First-principles data

| formula | symmetry | method | result |
|---|---|---|---|
| Ca₄Ir | I4₁/amd, tetragonal | r2SCAN meta-GGA | a 9.045 Å; cell parameter along the c axis 8.210 Å; density 3.486 g/cm3; mean nearest-neighbor separation 2.796 Å; minimum atomic pair distance r_min 2.796 Å |
| Ti₃Ir₂CoIn₂Al | Amm2, orthorhombic | MACE-MPA-0 (machine-learned potential) | GH 56.00 GPa; E_Hill 148.9 GPa; maximum phonon frequency at Γ (simulation cell) 355.0 cm-1; VRH Poisson's ratio 0.330; aggregate compressional wave velocity VP 4.763 km/s; polycrystalline transverse sound velocity 2.402 km/s |